{"formula": "Ta5Fe(110)", "sg": "P4/mmm", "case": "t_film = 9.0 Å", "xc": "r²SCAN", "surface energy σ [J/m^2]": 2.62}
{"formula": "V2Co2Au(100)", "sg": "P4/mbm", "case": "t_film = 10.2 Å", "xc": "HSE06", "remark": "doubtful: it includes the strain energy of another functional's geometry", "surface energy σ [J/m^2]": 2.59}
{"formula": "Ag2InBS4(100)", "sg": "I-4", "case": "t_film = 5.5 Å", "xc": "PBEsol", "surface energy σ [J/m^2]": 0.45}
{"formula": "MgHf5Ir6(001)", "sg": "Immm", "case": "t_film = 6.5 Å", "xc": "PBEsol", "surface energy σ [J/m^2]": 2.21}
{"formula": "Fe8Si", "sg": "I4/mmm", "case": "(101) surface, 12.5 Å film", "xc": "HSE06", "remark": "doubtful: it includes the strain energy of another functional's geometry", "surface energy σ [J/m^2]": -0.88}
{"formula": "La2Rh3Ge(10-10)", "sg": "P6_3/mmc", "case": "t_film = 14.6 Å", "xc": "HISS", "remark": "doubtful: it includes the strain energy of another functional's geometry", "surface energy σ [J/m^2]": 1.21}
{"formula": "Al4N2PAs(11-20)", "sg": "P3m1", "case": "t_film = 5.3 Å", "xc": "LDA", "remark": "doubtful: it includes the strain energy of another functional's geometry", "surface energy σ [J/m^2]": 0.80}
{"formula": "Ta4PtNi(101)", "sg": "P4/mcc", "case": "t_film = 7.8 Å", "xc": "r2SCAN+rVV10", "surface energy σ [J/m^2]": 3.08}